DFT results

HfKO<sub>3</sub> (C2/m), neutral vacancy on the oxygen sublattice (V<sub>O</sub>) (3-fold site), 40-atom supercell by hybrid DFT (HSE06) => calculated largest E<sub>g</sub> near the Fermi energy 2.641 eV, calculated HOMO-LUMO gap 2.641 eV
Zn<sub>2</sub>Cd<sub>3</sub>Mg<sub>3</sub>Se<sub>8</sub> (P-4) by DFT (LDA) => calculated largest E<sub>g</sub> near the Fermi energy 1.139 eV, calculated HOMO-LUMO gap 1.139 eV